Simulation summary

According to r2SCAN, β-Ga2O3 (C2/m) with Mo on 2.5% of the Ga sites (9.5×10²⁰ cm⁻³) (periodic array of neutral dopants, site beside 6 O, at the undoped r2SCAN lattice, no spin-orbit coupling) (remark: not checked against measurements; one dopant per cell can't show mixed charge states) has a number of free carriers per dopant atom in the host bands of 0.00.